DFT results

* ordered Ta0.2Nb0.8N (space group Cm, monoclinic), -1% uniaxial strain along [001]: DFT-PBE density of electronic states g(E) within roughly 0.2 eV on either side of the Fermi level 0.101 states/eV per atom
* MoOS (space group Cmmm), on the lattice of TiOS: DFT-PBE density of electronic states g(E) within roughly 0.2 eV on either side of the Fermi level 0.647 states/eV per atom
* ZrN (space group P63/mmc, hexagonal): RPBE density of electronic states g(E) within roughly 0.2 eV on either side of the Fermi level 0.279 states/eV per atom
* NbSiC2 (space group P63mc, hexagonal): DFT-r2SCAN density of electronic states g(E) within roughly 0.2 eV on either side of the Fermi level 0.415 states/eV per atom
* TaWCSi (space group R3m, rhombohedral), -2% biaxial strain in the (0001) plane: DFT-r2SCAN density of electronic states g(E) within roughly 0.2 eV on either side of the Fermi level 0.710 states/eV per atom, mean magnitude of the group velocity on the Fermi surface 4.366 10⁵ m/s
* LiAg (space group P3m1, trigonal), +2% uniaxial strain along [11-20]: SCAN density of electronic states g(E) within roughly 0.2 eV on either side of the Fermi level 0.323 states/eV per atom, mean magnitude of the group velocity on the Fermi surface 10.04 10⁵ m/s
* γ-TiAl (space group P4/mmm, tetragonal): SCAN density of electronic states g(E) within roughly 0.2 eV on either side of the Fermi level 0.759 states/eV per atom, mean magnitude of the group velocity on the Fermi surface 4.198 10⁵ m/s, total energy with respect to the CuPt structure type -226.7 meV/atom
* K (space group Im-3m, cubic): rev-vdW-DF2 density of electronic states g(E) within roughly 0.2 eV on either side of the Fermi level 0.747 states/eV per atom, mean magnitude of the group velocity on the Fermi surface 8.330 10⁵ m/s, modulus of rigidity (Hill average) 1.14 GPa, E_VRH 3.15 GPa, elastic modulus C11 5.03 GPa, elastic modulus C12 4.50 GPa [lab value: shear modulus 1.3 GPa (bcc), Young's modulus 3.6 GPa (bcc), C11 3.7 GPa (bcc, single crystal, 298 K), C12 3.14 GPa (bcc, single crystal, 298 K)]